DFT results

MnPt14Sn (P4/mmm) by MACE-MPA-0 (machine-learned potential) => ΔHf -0.18 eV/atom
Ga2Al4P3Sb3 (P-4m2), -3.6% biaxial strain in the (001) plane by MACE-MPA-0 (machine-learned potential) => strain energy Es 18.51 meV atom⁻¹, average in-plane normal stress (+ tensile, − compressive) -3.279 GPa